DFT results

[DFT-PBEsol] Pb₂MgZn₃S₆ (Pm), on the lattice of Cd2MgZn3S6: mh* (harmonic average over directions) = 0.513 m_0
[DFT-PBEsol] rock salt neptunium nitride: stiffness matrix element C12 = 101.5 GPa, stiffness matrix element C44 = 60.09 GPa, isotropic Poisson ratio (VRH) = 0.310, speed of sound (longitudinal, polycrystalline) = 4.557 km/s, transverse elastic wave velocity in the polycrystal = 2.392 km/s, Debye temperature derived from elastic moduli = 332.1 K